First-principles data

[r2SCAN on HSE06 geometries] cubic boron nitride, complex of carbon on the boron site and silicon on the boron site, charge +1, spin 1/2, about Cs symmetry, nucleus: B with 4 N at 1.54 to 1.57 Å, 2.32 Å from the atom with the most spin, mean of 2 alike (remark: this charge is never the stable one): boron-11 quadrupole coupling constant (QCC) = 0.43 MHz, net unpaired spin inside the atomic Voronoi polyhedron = 0.020 electrons
[r2SCAN-D4//ωB97X-D3(BJ)] gas-phase dissociative electron attachment e⁻ + GeF(hmds) → Ge(hmds) + F⁻, hmds: bis(trimethylsilyl)amido (remark: not checked against measurements): thermodynamic threshold (T = 0 K) = 2.25 eV
[r2SCAN] a-InGaZnO (In:Ga:Zn = 1:3:2), H atom (neighbours Zn at 1.68 Å (which has 3 O), Zn at 1.72 Å (4 O); nearest O at 2.40 and 2.58 Å) at interstitial H (charge -1; as H on metal; nearest metals Zn at 1.7 Å, Zn at 1.7 Å, Ga at 2.6 Å, Ga at 3.0 Å and Zn at 3.6 Å) (remark: such values missed their lab check, which had only other elements; a learned potential made the glass; usually not the lowest form at this charge): C_Q(²H) = 0.059 MHz, asymmetry parameter of the nuclear quadrupole interaction = 0.19
[optB88-vdW//rev-vdW-DF2] SiH₂I₂ adsorbed on the Si-terminated (101̄2) face of TaSi₂ after preadsorption of 7.9 CH₃O species per nm², surface cell area 1.53 nm² (remark: the same calculation in rev-vdW-DF2 missed its lab check on clean surfaces; the surface itself rearranges; the layer rearranges into a lower form than its reference; an adsorbed state may be short-lived; it may split as it lands; the layer has a lower arrangement that the search missed; the search may have missed a lower arrangement of the layer; may include a further rebuilding of the surface): ΔE_ads (negative for stable adsorption) = -0.55 eV
[LAK on r2SCAN geometries] amorphous In-Zn oxide (In:Zn = 5:1), In atom (bonded to 6 O; 3.90 Å from the defect) at interstitial H (charge -1; as H on metal; nearest metals In at 1.8 Å, In at 1.9 Å, Zn at 2.2 Å, Zn at 3.5 Å and In at 3.5 Å) (remark: such values missed their lab check, which had only other elements; a learned potential made the glass; usually not the lowest form at this charge): ¹¹⁵In NMR quadrupolar coupling parameter C_Q = 304 MHz
[ωB97X-D3(BJ)] gas-phase oxidative addition Ru(PhEt) + Cl2 → Ru(PhEt)Cl2, PhEt: ethylbenzene: Hirshfeld atomic charge q(Ru) in the product = 0.40 e
[r2SCAN] GaAs (F-43m), Ga on As's site at the Ga core of the perfect 60° dislocation, Burgers vector 1/2⟨110⟩, line along ⟨110⟩, glide plane (111), core structure: glide set, with a 5/7 ring and a single period, one defect per 16.0 Å of line (remark: this method missed its lab check in Si; includes the potential of a charged line, which depends on the cell): defect–dislocation interaction energy, attraction counted as positive, Fermi energy 0.16 eV above the valence band edge = 1.12 eV, defect–dislocation interaction energy, attraction counted as positive, Fermi energy 0.72 eV above the valence band edge = 1.14 eV
[LAK on r2SCAN geometries] a-InGaZnO (In:Ga:Zn = 1:1:2), Ga atom (neighbours O at 1.84, 1.85 and 1.92 Å; H at 1.55 Å; nearest metal Ga at 2.99 Å; 1.55 Å from the defect) at an O vacancy holding one H (charge -1; as H on metal; the missing O was bonded to 1 In, 1 Ga and 1 Zn; nearest metals Ga at 1.7 Å, In at 2.2 Å, Zn at 2.4 Å, Zn at 3.1 Å and Zn at 3.2 Å) (remark: such values missed their lab check; a learned potential made the glass; it may ionize in a larger cell; metals trap two of the electrons, and in HSE06 such forms are almost never as stable as charge +1; the sign means little, as η is near 1): gallium-71 quadrupolar coupling C_Q = -20.3 MHz, asymmetry parameter of the nuclear quadrupole interaction = 0.93
[RPBE ΔSCF on r2SCAN+rVV10 geometries] clean (100)-oriented TiN surface, Si atom (in SiH3; bonded to 3 H, and to N of the surface) of the adsorbed product of the step Si2H6 → SiH3* + SiH3*, adsorbed at a surface density of 0.86 × 10¹⁴ per cm² (remark: not checked against measurements; the product may have lower forms): Si 2p3/2 binding energy shift with respect to Si bound to 3 H and another Si in gaseous Si₂H₆ (adsorbate-free surface's work function added) = -2.26 eV
[r2SCAN] ferroelectric lithium metatantalate, manganese on the tantalum site: Mn–O nearest-neighbour bond length for charge -3 = 2.05 angstrom, Mn off-site displacement, q = -3 = 0.01 angstrom
[r2SCAN+rVV10 on rescaled rev-vdW-DF2 geometries] layer of O adatoms on Al-terminated NiAl(100), 10.6 × 10¹⁴ O atoms/cm² (remark: the same calculation in rev-vdW-DF2 missed its lab check on pure metals; the clean slab may be magnetic; the layer reconstructs the surface, and other reconstructions may be lower; metastable, as a structure with a displaced host atom lies lower): mean adsorption energy per O atom, O taken from gaseous H₂O minus H₂, negative if exothermic = -2.07 eV
[harmonic transition-state theory on rev-vdW-DF2] CHCHCHC* dissociation into CHCHCH* and C* on Rh(100) (remark: this method missed its lab check on barriers): log10(k_f/s⁻¹) at 200 °C = 6.0, log10(k_f/s⁻¹) at 300 °C = 7.2, log10(k_f/s⁻¹) at 400 °C = 8.1, log10 of the site-normalized backward rate constant in s⁻¹ at unit coverages, 300 °C = 1.5
[r2SCAN+rVV10] tetragonal (P4mm) PbZr₀.₅Ti₀.₅O₃(001) sandwiched between short-circuited Cr(001) electrodes, 16 cation planes thick, ending in (Zr,Ti)O2 below and PbO above, ordered alloy, bcc Cr strained to fit the film, abrupt single-domain model, polarized away from the top interface, planes counted from the interface that the polarization points away from (remark: not checked against measurements): Bader charge averaged over the cations in cation plane 13 = 1.40 e, Bader charge averaged over the cations in cation plane 14 = 2.45 e, Bader charge averaged over the cations in cation plane 15 = 1.38 e, Bader charge averaged over the cations in cation plane 16 = 1.91 e
[r2SCAN with a full core hole] a-GaZnO (Ga:Zn = 1:5), O atom (neighbours Zn at 1.94 Å (which has 4 O), Zn at 1.96 Å (4 O), Zn at 1.97 Å (4 O), Zn at 1.99 Å (4 O)), quenched sample no. 7, free of defects, convolved with a 1 eV broadening function, energies calibrated on the observed peak of ZnO (remark: such values missed their lab check; a learned potential made the glass): photon energy at which the O K-edge absorption cross section first reaches 0.25 Mb = 532.43 eV, centroid energy of the O K-edge absorption spectrum between 528 and 548 eV = 538.63 eV, oxygen K-edge absorption peak energy (1st of 2 peaks) = 535.0 eV, energy of the 2nd of 2 peaks in the O K-edge XANES = 543.0 eV
[rev-vdW-DF2 with HSE06 band edges] monoclinic BiSbTe₃ (#10), zinc on the bismuth site, ordered alloy, chemical potentials referenced to the elemental phases (remark: an unsure finite-size correction; not checked against measurements): ΔH_f (E_F = E_VBM + E_g/2) = 0.09 eV, preferred defect charge q with the electron chemical potential at mid-gap = -1 e
[HSE06-D3(BJ)//r2SCAN+rVV10] 2×1 reconstruction of the clean Ge(001) surface, reaction Si3H8(g) → SiH(SiH3)2* + H* (dissociative adsorption; SiH(SiH3)2 goes to the Sn atom and H to the Ge atom) at neighbouring atoms of two dimers in one row (bare Ge and bare Sn), 2.56 nm² surface cell (remark: not checked against measurements; a state with two lone dangling bonds may have a lower, spin-polarized form): reaction energy ΔE, separated reactants → product = -1.72 eV
[r2SCAN with half a core hole] amorphous Ga-Zn oxide (Ga:Zn = 1:2), O atom (neighbours Ga at 1.83 Å (which has 4 O), Ga at 1.84 Å (4 O), Zn at 1.97 Å (4 O)), defect-free, quenched sample 2, 1 eV broadening, energy scale calibrated to ZnO's measured peak (remark: such values missed their lab check; a learned potential made the glass): photon energy at which the O K-edge absorption cross section first reaches 0.25 Mb = 532.77 eV, centroid energy of the O K-edge absorption spectrum between 528 and 548 eV = 539.38 eV, oxygen K-edge absorption peak energy (1st of 3 peaks) = 535.4 eV, energy of the 2nd of 3 peaks in the O K-edge XANES = 537.3 eV, O K-edge absorption peak energy (3rd of 3 peaks) = 544.8 eV
[r2SCAN+rVV10] diamond(111) with a full monolayer of H on the top C atoms, one each, etch step (*C)3CH + Cl(g) → (*C)3C• + HCl(g) (Cl• taking H), 0.88 nm² surface cell (remark: without the halogen atom's spin-orbit coupling): ΔE_ZPE for the reaction, from isolated reactants to isolated products = -0.16 eV
[ωB97M-V//ωB97X-D3(BJ)] reactant complex of the gas-phase ligand exchange YCp3 + AlCl3 → YCp2Cl + AlCpCl2, calculated as a singlet (remark: not checked against measurements): H_rel (298 K, separated reactants as zero) = -90.6 kJ/mol
[r2SCAN+rVV10] uncovered, distorted (100) face of TaN in its cubic phase, surface N atom (bonded to 2 Ta, and to C of the adsorbate; 0.8 Å above the adsorbate-free surface's top heavy atom) beside reacted CF2 (split into C (on N and Ta) and 2 × F (on Ta)), adsorbed at a surface density of 0.65 × 10¹⁴ per cm² (remark: the thin slab distorts; the surface is metastable, as it has a lower form; other products may be lower): N–Ta bond length = 2.05 angstrom, N(surface)-C(adsorbate) bond distance = 1.38 angstrom
[r2SCAN-D4//ωB97X-D3(BJ)] gas-phase dissociative electron attachment e⁻ + Sn(OEt)4 → Sn(OEt)3⁻ + OEt (remark: not checked against measurements; a structure keeps a stray imaginary mode): thermodynamic threshold (T = 0 K) = -0.11 eV
[HISS] sphalerite (zinc(II) sulfide), phosphorus on the sulfur site, net spin moment: 0 μB for charge +1, 1 μB for charge 0 (remark: a lower electronic state was found; one vibration describes it poorly; such values missed their lab check): S (q = +1, from the q = 0 geometry) = 32, effective harmonic phonon energy of the q = +1 potential energy curve in the +1/0 configuration coordinate diagram = 33 meV, S (q = 0, from the q = +1 geometry) = 110, effective harmonic phonon energy of the q = 0 potential energy curve in the +1/0 configuration coordinate diagram = 27 meV
[rev-vdW-DF2] surface reaction SiH₂I₂(ads) → SiHI₂(ads) + H(ads) on Co/Si-terminated CoSi(100) with 13.7 Si adatoms per nm², surface cell area 1.17 nm² (remark: this method missed its lab check on clean surfaces' barriers): transition-state energy relative to the adsorbed reactant = 0.33 eV, transition-state energy relative to the separately adsorbed products = 1.36 eV, apparent activation barrier, referenced to the gas-phase reactant = -0.29 eV
[HSE06 ΔSCF on r2SCAN+rVV10 geometries] hydroxylated w-ZnO(0001) with a bridging OH coverage of 5.6 nm⁻², surface O atom (bonded to H and Zn, and to Sn of the adsorbate; donating an H bond to O; 0.6 Å above the adsorbate-free surface's top heavy atom) beside the adsorbed product of the step O-H* + SnBr4 → O-SnBr3* + HBr, adsorbed at a surface density of 0.92 × 10¹⁴ per cm² (remark: its lab check passed, but had no case like this; the slab has an unscreened polarization field; the slab's own field lowers the top's lines by roughly 0.2 eV against the substrate's; the product may have lower forms): O 1s binding energy (referenced to the vacuum level of the adsorbate-free surface, calibrated to one measured line) = 534.56 eV, O 1s relative binding energy (substrate line set to zero) = 1.45 eV
[r2SCAN] a-InGaO (In:Ga = 1:5), Ga atom (bonded to 4 O at 1.82 to 1.88 Å), sample 6, generated by quenching, no defect introduced (remark: such values missed their lab check; a learned potential made the glass; the sign means little, as η is near 1): gallium-71 quadrupolar coupling C_Q = 13.0 MHz, asymmetry parameter of the nuclear quadrupole interaction = 0.98
[transition-state theory with Eckart tunneling on PW6B95-D3(BJ)//ωB97X-D3(BJ)] the gas-phase abstraction Sc(Me-amd)Cp2 + H → Sc(CH3NC(CH3)NCH2)Cp2 + H2, Me-amd: N,N'-dimethylacetamidinate (remark: not checked against measurements): log10 of the bimolecular rate constant in cm³/(molecule·s) at 100 °C (high-pressure limit) = -11.5, log10 of the bimolecular rate constant in cm³/(molecule·s) at 200 °C (high-pressure limit) = -11.4, log10 of the bimolecular rate constant in cm³/(molecule·s) at 300 °C (high-pressure limit) = -11.4, log10 of the bimolecular rate constant in cm³/(molecule·s) at 400 °C (high-pressure limit) = -11.3
[r2SCAN ΔSCF on r2SCAN+rVV10 geometries] OH-terminated α-cristobalite SiO₂(101) bearing 4.9 single Si–OH groups per square nanometer, surface O atom (bonded to Si, and to Zr of the adsorbate; 0.2 Å above the adsorbate-free surface's top heavy atom) beside the adsorbed product of the step O-Zr(MeCp)2(OMe)* + O3 → O-Zr(MeCp)(OMe)(MeCpO3)* (earlier: Zr(MeCp)2Me(OMe) binds at O-H and loses Me as CH4), adsorbed at a surface density of 0.61 × 10¹⁴ per cm² (remark: its lab check passed, but had no case like this; the product may have lower forms): O 1s binding energy (referenced to the vacuum level of the adsorbate-free surface, calibrated to one measured line) = 537.00 eV, O 1s relative binding energy (substrate line set to zero) = -0.97 eV, O 1s initial-state shift vs. the substrate line = -0.15 eV, final-state (screening) contribution to the O 1s binding energy shift from the substrate line = -0.82 eV
[RPBE ΔSCF on r2SCAN+rVV10 geometries] Mo(110), with half a layer of O in threefold hollows (2×1), C atom (in C2H6N; bonded to 3 H and N; C-N 1.47 Å) of reacted Ta(NMe2)5 (split into C8H24N4Ta (on Mo and O) and C2H6N (on Mo)), coverage 0.89 per nm² (remark: not checked against measurements; other products may be lower): C 1s binding energy plus the adsorbate-free surface's work function, minus the 1s binding energy of C bonded to 3 H and N in gas-phase Ta(NMe2)5 = -0.47 eV
[rev-vdW-DF2] W substituting for one Ti atom at a depth of 1.8 Å in Si-terminated C54 TiSi₂(111), axes chosen so that a < b < c (remark: the clean surface is partly reconstructed): W–Ti NN distance = 3.18 angstrom
[PBEsol] bare monoclinic HfO2(-111), band of the antisymmetric Hf-O stretch of O bonded to four Hf (one mode per cell) at the reacting site after the step HfCl3* → HfCl2* + Cl* (earlier: HfCl4 dissociates at its bond to Cl), 1.3 nm² cell (remark: the product may have lower forms): average length of the stretching bonds = 2.104 angstrom
[r2SCAN] cubic Y2O3 (Ia-3), interstitial H next to interstitial O, charge -1, C1 symmetry, local vibrational mode: the 2nd highest of 5, a bend or wag of H across its bond to O: harmonic wavenumber = 1684 cm-1, harmonic wavenumber with deuterium substituted for the hydrogen atom of the defect = 1195 cm-1
[ωB97M-V/SMD//B3LYP-D4 with 12 explicit outer waters plus a DLPNO-CCSD(T) correction found without them] reaction [Al(C₂H₄NO₂)(H₂O)₄]²⁺ + C₂H₄NO₂⁻ ⇌ [Al(C₂H₄NO₂)₂(H₂O)₂]⁺ + 2 H₂O in aqueous solution, ligand, in any protonation state: glycinate (remark: the same calculation in ωB97M-V/SMD missed its lab check; the method's mean absolute error on like measurements is 2.3 log units): log K for binding at 25 °C = 8.1